## wurtzite-structure Al0.75Sc0.25N with 8.33% of its cation sites occupied by In, fully relaxed, one Al32Sc12In4N48 SQS, lowest unconstrained polarization switching pathway found for 48 f.u.
LDA results
remark: not checked against measurements
switching barrier: 75.5 meV per formula unit

## polar orthorhombic (Pca21) ZrO2 with Ge on 12.5% of the cation sites, with the dopants filling adjacent cation planes in turn, normal to the polar phase's a axis, stress-free, Zr28Ge4O64 cell, lowest unconstrained path found for polarization reversal in 32 formula units
HSE06 on r2SCAN+rVV10 geometries results
remark: not checked against measurements
switching barrier: 16.6 meV per formula unit

## wz-GaN:Mg,Nb with 33.3% Mg and 16.7% Nb as percentages of all cation sites, stress-free, one Ga24Mg16Nb8N48 SQS, homogeneous ferroelectric reversal along the path through the layered-hexagonal nonpolar reference
r2SCAN+rVV10 results
remark: not checked against measurements
switching barrier: 116.2 meV per formula unit
energy of the reversed state relative to the start, with the dopants left in place: -6.6 meV per formula unit
spontaneous polarization (half the charge switched along c): 117.9 μC/cm²

## wurtzite GaN with Zn on 12.5% of the cation sites and Si on 12.5% of the cation sites, stress-free, one quasi-random Ga36Zn6Si6N48 cell, uniform polarization reversal through the layered hexagonal structure
r²SCAN results
remark: not checked against measurements
switching barrier: 471.0 meV per formula unit
energy of the reversed state relative to the start, with the dopants left in place: 1.1 meV per formula unit
spontaneous polarization (half the charge switched along c): 135.7 μC/cm²

## polar orthorhombic (Pca21) HfO2 with Ta on 6.25% of the cation sites and N on 3.12% of the anion sites, 0 GPa, one Hf30Ta2O62N2 quasirandom supercell, spatially uniform +P to −P switching, cross-plane oxygen motion through Pbcm
r²SCAN results
remark: not checked against measurements
switching barrier: 176.9 meV per formula unit
energy of the reversed state relative to the start, with the dopants left in place: 6.0 meV per formula unit
spontaneous polarization (half the charge switched along c): 69.2 μC/cm²

## polar o-HfO2 with 12.5% of the cations replaced by Sc and 3.12% of the O sites left vacant as compensation, fully relaxed, one Hf28Sc4O62 SQS, uniform switching through the tetragonal P4_2/nmc structure
HSE06 on r2SCAN+rVV10 geometries results
remark: not checked against measurements
switching barrier: 56.9 meV per formula unit

## polar o-Hf0.5Zr0.5O2 with 6.25% of the cations replaced by Y and 1.56% of the O sites left vacant as compensation, Hf15Zr15Y2O63 SQS (one configuration), (111) film strained biaxially by -3%, collective polarization reversal, anions crossing the cation planes, Pbcm-mediated
HSE06 on r2SCAN+rVV10 geometries results
remark: not checked against measurements
switching barrier: 154.1 meV per formula unit

## polar orthorhombic (Pca21) HfO2 with Pb on 3.12% of the cation sites and compensating vacancies on 1.56% of the O sites, stress-free, one quasi-random Hf31PbO63 cell, uniform polarization reversal with oxygen crossing the cation planes, through Pbcm
PBEsol results
remark: not checked against measurements
switching barrier: 156.7 meV per formula unit
energy of the reversed state relative to the start, with the dopants left in place: 0.0 meV per formula unit
spontaneous polarization (half the charge switched along c): 66.1 μC/cm²

## polar o-Hf0.5Zr0.5O2 with 6.25% of the cations replaced by La and 1.56% of the O sites left vacant as compensation, (001) thin film, -1% epitaxial strain, one Hf15Zr15La2O63 SQS supercell, lowest unconstrained path found for ferroelectric switching of 32 f.u.
LDA results
remark: not checked against measurements
switching barrier: 34.7 meV per formula unit

## polar orthorhombic (space group No. 29) Hf0.5Zr0.5O2 with Sn on 6.25% of cation sites and uncompensated V_O on 3.12% of the O sublattice, fully relaxed at zero stress, one Hf15Zr15Sn2O62 special quasirandom structure, uniform switching path that exchanges the polar and spacer layers
r2SCAN+rVV10 results
remark: not checked against measurements
switching barrier: 68.1 meV per formula unit
energy of the reversed state relative to the start, with the dopants left in place: 42.5 meV per formula unit
spontaneous polarization (half the charge switched along c): 48.6 μC/cm²

## polar orthorhombic (Pca21) HfO2 with Zr on 25% of the cation sites, with the dopants filling adjacent cation planes in turn, normal to the polar phase's c axis, stress-free, Hf24Zr8O64 cell, lowest unconstrained path found for polarization reversal in 32 formula units
LDA results
remark: not checked against measurements
switching barrier: 58.0 meV per formula unit

## polar orthorhombic (Pca21) ZrO2 with Sc on 6.25% of the cation sites and compensating vacancies on 1.56% of the O sites, (001) film at -1% biaxial strain, one quasi-random Zr30Sc2O63 cell, uniform polarization reversal with oxygen crossing the cation planes, through Pbcm
HSE06 on r2SCAN+rVV10 geometries results
remark: not checked against measurements
switching barrier: 159.4 meV per formula unit

## polar o-HfO2 with 3.12% of the cations replaced by Ca and 1.56% of the O sites left vacant as compensation, Hf31CaO63 SQS (one configuration), (001) film strained biaxially by -3%, collective polarization reversal, anions crossing the cation planes, Pbcm-mediated
PBEsol results
remark: not checked against measurements
switching barrier: 127.0 meV per formula unit
energy of the reversed state relative to the start, with the dopants left in place: -0.2 meV per formula unit
spontaneous polarization (half the charge switched along c): 65.2 μC/cm²

## Sc-doped, O-deficient Pca2_1 Hf0.5Zr0.5O2 with Sc on 6.25% of cation sites and O vacancies on 1.56% (charge-compensating) plus 3.12% (uncompensated) of the O sites, fully relaxed, one Hf15Zr15Sc2O61 SQS, uniform switching through the tetragonal P4_2/nmc structure
PBEsol results
remark: not checked against measurements
switching barrier: 45.2 meV per formula unit
energy of the reversed state relative to the start, with the dopants left in place: 11.6 meV per formula unit
spontaneous polarization (half the charge switched along c): 50.6 μC/cm²

## wz-GaN:Li,Nb with 8.33% Li and 8.33% Nb as percentages of all cation sites, fully relaxed, one Ga40Li4Nb4N48 SQS, lowest unconstrained polarization switching pathway found for 48 f.u.
r2SCAN+rVV10 results
remark: not checked against measurements
switching barrier: 87.7 meV per formula unit

## wurtzite-structure GaN with 25% of its cation sites occupied by Er, stress-free, one Ga36Er12N48 SQS, homogeneous ferroelectric reversal along the path through the layered-hexagonal nonpolar reference
r2SCAN+rVV10 results
remark: not checked against measurements
switching barrier: 309.4 meV per formula unit
energy of the reversed state relative to the start, with the dopants left in place: 8.5 meV per formula unit
spontaneous polarization (half the charge switched along c): 114.8 μC/cm²

## polar orthorhombic (Pca21) ZrO2, (001)-oriented layer strained biaxially by -1%, whole-crystal polarization flip in which oxygen goes through the planes of metal atoms, by way of Pbcm
r2SCAN+rVV10 results
remark: not checked against measurements
switching barrier: 128.7 meV per formula unit
spontaneous polarization (half the charge switched along c): 65.4 μC/cm²

## wurtzite AlN with Y on 25% of the cation sites, with the dopants filling whole columns along c, stress-free, Al36Y12N48 cell, uniform polarization reversal through the layered hexagonal structure
r2SCAN+rVV10 results
remark: not checked against measurements
switching barrier: 310.0 meV per formula unit
energy of the reversed state relative to the start, with the dopants left in place: 0.0 meV per formula unit

## wurtzite AlN, (0001) film at +3% biaxial strain, lowest unconstrained path found for polarization reversal in 48 formula units
LDA results
remark: not checked against measurements
switching barrier: 80.9 meV per formula unit

## polar orthorhombic (Pca21) ZrO2 with Y on 3.12% of the cation sites and Ta on 3.12% of the cation sites, stress-free, one quasi-random Zr30YTaO64 cell, uniform polarization reversal through the tetragonal structure
HSE06 on r2SCAN+rVV10 geometries results
remark: not checked against measurements
switching barrier: 37.9 meV per formula unit

## Pca2₁ ZrO2 with 6.25% Ti on the cation sites, Zr30Ti2O64 SQS (one configuration), (001) film strained biaxially by +2%, collective polarization reversal, anions crossing the cation planes, Pbcm-mediated
PBEsol results
remark: not checked against measurements
switching barrier: 140.6 meV per formula unit
energy of the reversed state relative to the start, with the dopants left in place: 0.2 meV per formula unit
spontaneous polarization (half the charge switched along c): 73.9 μC/cm²

## HfO2 (polar orthorhombic, No. 29) doped with Gd and Nb on 3.12% and 3.12% of the cation sites respectively, fully relaxed at zero stress, one Hf30GdNbO64 special quasirandom structure, uniform switching path that exchanges the polar and spacer layers
r2SCAN+rVV10 results
remark: not checked against measurements; another path to the same state is lower
switching barrier: 85.5 meV per formula unit

## polar orthorhombic (Pca21) HfO2 with Y on 6.25% of the cation sites and compensating vacancies on 1.56% of the O sites, stress-free, one quasi-random Hf30Y2O63 cell, uniform polarization reversal through the tetragonal structure
LDA results
remark: not checked against measurements; the tetragonal structure is distorted
switching barrier: 60.2 meV per formula unit
energy of the reversed state relative to the start, with the dopants left in place: 16.2 meV per formula unit

## wurtzite-structure AlN with 33.3% of its cation sites occupied by Lu, (0001) thin film, +3% epitaxial strain, one Al32Lu16N48 SQS supercell, lowest unconstrained path found for ferroelectric switching of 48 f.u.
PBEsol results
remark: not checked against measurements
switching barrier: 41.5 meV per formula unit

## polar orthorhombic (space group No. 29) Hf0.5Zr0.5O2 with Ge on 3.12% of cation sites and uncompensated V_O on 3.12% of the O sublattice, 0 GPa, one Zr16Hf15GeO62 quasirandom supercell, spatially uniform +P to −P switching, cross-plane oxygen motion through Pbcm
LDA results
remark: not checked against measurements
switching barrier: 128.7 meV per formula unit
energy of the reversed state relative to the start, with the dopants left in place: 14.3 meV per formula unit
spontaneous polarization (half the charge switched along c): 65.4 μC/cm²

## polar o-HfO2 with 12.5% of the cations replaced by Gd and 3.12% of the O sites left vacant as compensation, 0 GPa, one Hf28Gd4O62 quasirandom supercell, spatially uniform +P to −P switching, cross-plane oxygen motion through Pbcm
LDA results
remark: not checked against measurements
switching barrier: 174.8 meV per formula unit
energy of the reversed state relative to the start, with the dopants left in place: 24.2 meV per formula unit
spontaneous polarization (half the charge switched along c): 70.2 μC/cm²

## polar orthorhombic (Pca21) ZrO2 with In on 12.5% of the cation sites and compensating vacancies on 3.12% of the O sites, stress-free, one quasi-random Zr28In4O62 cell, uniform polarization reversal with the polar and spacer layers swapping roles
HSE06 on r2SCAN+rVV10 geometries results
remark: not checked against measurements
switching barrier: 41.0 meV per formula unit

## polar o-Hf0.5Zr0.5O2 with 3.12% of the cations replaced by Mg and 1.56% of the O sites left vacant as compensation, Zr16Hf15MgO63 SQS (one configuration), (111) film strained biaxially by +2%, collective polarization reversal, anions crossing the cation planes, Pbcm-mediated
HSE06 on r2SCAN+rVV10 geometries results
remark: not checked against measurements
switching barrier: 179.2 meV per formula unit

## wurtzite-structure GaN with 4.17% of its cation sites occupied by La, fully relaxed, one Ga46La2N48 SQS, lowest unconstrained polarization switching pathway found for 48 f.u.
r2SCAN+rVV10 results
remark: not checked against measurements
switching barrier: 107.2 meV per formula unit

## Pca2₁ ZrO2 with 3.12% C on the cation sites, fully relaxed, one Zr31CO64 SQS, lowest unconstrained polarization switching pathway found for 32 f.u.
PBEsol results
remark: not checked against measurements
switching barrier: 61.5 meV per formula unit

## wurtzite-structure Al0.67Sc0.33N with 12.5% of its cation sites occupied by B, stress-free, one Al26Sc16B6N48 SQS, homogeneous ferroelectric reversal along the path through the layered-hexagonal nonpolar reference
r2SCAN+rVV10 results
remark: not checked against measurements
switching barrier: 166.8 meV per formula unit
energy of the reversed state relative to the start, with the dopants left in place: 56.3 meV per formula unit

## wurtzite-structure GaN with 8.33% of its cation sites occupied by La, (0001) thin film, +3% epitaxial strain, one Ga44La4N48 SQS supercell, lowest unconstrained path found for ferroelectric switching of 48 f.u.
HSE06 on r2SCAN+rVV10 geometries results
remark: not checked against measurements
switching barrier: 70.8 meV per formula unit